Crystal & Symmetry & System & Functional & Remark & Result \\
\hline
β-Si$_{3}$N$_{4}$ & P6$_{3}$/m & silicon vacancy, in its lowest form at each charge & HSE06 hybrid DFT & the supercell may bias an open shell's anisotropy; not checked against measurements & change in formation energy at a hydrostatic volume change of -1.5% (charge 0) -49 meV; change in formation energy at a hydrostatic volume change of +1.5% (charge 0) 21 meV; change in formation energy at -2% biaxial strain in the (001) plane (charge 0) -264 meV; change in formation energy at +2% biaxial strain in the (001) plane (charge 0) 55 meV; change in formation energy at -1% strain under uniaxial stress along [100] in the most favourable orientation (charge 0) -118 meV; change in formation energy at +1% strain under uniaxial stress along [100] in the most favourable orientation (charge 0) -25 meV \\
N_O in amorphous In-Ga oxide (In:Ga = 2:1) & - & at an O site originally bonded to Ga at 1.87 Å, Ga at 1.92 Å, In at 2.24 Å & HSE06 hybrid DFT & a learned potential made the glass; not checked against measurements, and a related check on crystals missed; the RPA puts such levels lower in energy; one site in one model; may include the glass's own relaxation & transition level below conduction band (+1/-1) 0.25 eV \\
rutile TiO2 with 2 Ga for Ti and 1 O vacancy in 8 formula units & - & lowest arrangement found, (001) film at +2% biaxial strain, space group P1, the ideal rutile cell's axes a ≤ b & r2SCAN+rVV10 & not checked against measurements & lattice constant a 4.673 Å; lattice constant b 4.673 Å; lattice constant c 2.938 Å; volume per formula unit 32.06 Å³; largest deviation of a cell angle from 90° 1.8 degrees \\
gaseous ZnMe(NC4H8) & - & name: methyl(pyrrolidino)zinc & ωB97M-V without VV10//ωB97X-D3(BJ) & - & dipole moment 0.29 D \\
an O vacancy holding two H in amorphous In-Ga oxide (In:Ga = 3:1) & - & 8 sampled sites that can trap electrons, Fermi level at the conduction band minimum & DD-PBE0 & a learned potential made the glass; not checked against measurements & share of sites whose stable charge is +2 100 % \\
4H-SiC & P63mc & Er on C's site, 4H polytype, quasi-cubic (k) C site, charge +3, Er relaxed off the site, like an interstitial beside a vacancy, no free-carrier scattering, 1e20 defects/cm³, averaged over directions & PBEsol (partly with r2SCAN force constants) + T-matrix and Boltzmann transport & the same calculation in r2SCAN missed its lab check on dopants that give free carriers; the defect's scattering is probably a little low; from a small supercell, whose images affect the defect strongly; sensitive to a small gap between the defect's levels & lattice thermal conductivity at 300 K (free paths limited by boundaries to 20 nm) 19.2 W/(m K); lattice thermal conductivity at 300 K (free paths limited by boundaries to 100 nm) 32.9 W/(m K); lattice thermal conductivity at 300 K (free paths limited by boundaries to 1000 nm) 44.9 W/(m K) \\
non-crystalline SiO$_{2}$ with 4.1 surface OH groups per square nanometer & - & methoxo(methyl)bis(methylcyclopentadienyl)hafnium adsorbed on a full inhibitor layer of butylphosphonic acid (bound by BuPO3H2 + OH* → PC4H10O3* + H2O; 3.4 per nm²), less one molecule per cell,, 1.45 nm² cell, gas at 10 Pa & transition-state theory on r2SCAN+rVV10 & not checked against measurements; a better pose may have been missed; one patch of a glass that a learned potential made; the slab has a lower form; with estimated vibrations & log10 of the equilibrium fractional coverage by the intact molecule, ignoring reactions (250 °C) -7.6 \\
surface-hydroxylated m-HfO$_{2}$($\bar{1}$11) (2.3 OH_t and 2.3 OH_br per nm²) & - & C atom (in C8H20HfN2; bonded to 2 H, N and C; one of 4 alike) of the adsorbed product of the step O-H* + O-Hf(NEt2)3* → (O)2Hf(NEt2)2* + HNEt2 (earlier: Hf(NEt2)4 binds at O-H and loses NEt2 as HNEt2), coverage 0.76 per nm² & r2SCAN on r2SCAN+rVV10 geometries & the product may have lower forms & Bader charge of C (ground state) 0.26 e; Bader charge of C (with the core hole, counting its charge) -0.76 e; adsorbate's gain of Bader electrons with the core hole (which overstates the charge transfer) 0.16; range of the initial-state C 1s shifts over the like atoms (highest less lowest) 0.38 eV \\
SiH$_{2}$F$_{2}$* → SiH$_{2}$F* + F* step on the Si-terminated IrSi(011) slab (axes b < a < c) & - & - & RPBE//rev-vdW-DF2 & the path may rise further; only an estimate, as no saddle converged & energy of the transition state relative to the gas-phase reactant 0.92 eV \\
polar orthorhombic Hf$_{0.5}$Zr$_{0.5}$O$_{2}$ (space group 29) with cation-site La at 6.25% and compensating O vacancies on 1.56% of the O sublattice & - & (111) film at -1% biaxial strain, one quasi-random Hf15Zr15La2O63 cell, uniform polarization reversal through the tetragonal structure & r2SCAN meta-GGA & not checked against measurements; the tetragonal structure is distorted & switching barrier 64.8 meV per formula unit; energy of the reversed state relative to the start, with the dopants left in place 47.9 meV per formula unit; spontaneous polarization (half the charge switched along c) 46.9 μC/cm² \\
otherwise H-covered Si(001)-2×1 & - & reaction Ge2H5* → GeH* + GeH4(g) (elimination from an adsorbed fragment; the group's GeH3 leaves with one of its own H atoms) at the two atoms of one dimer (Si-Ge2H5 and Si-H), 2.36 nm² cell & r2SCAN+rVV10 & not checked against measurements; the saddle covers only part of the step & activation barrier (from the start of the path) 1.51 eV; reverse barrier (from an intermediate) 0.08 eV; overall barrier (largest rise from any state to a later one, desorption included) 1.71 eV \\
CoSi2 & Fm-3m & slip by 1/2[1-10] on (111), between atomic planes 1.54 Å apart, under 3% compressive strain along the plane's normal, counting the work against that constant stress & RPBE on r2SCAN geometries & not checked against measurements & unstable stacking fault energy (also relaxed sideways) 1126 mJ/m² \\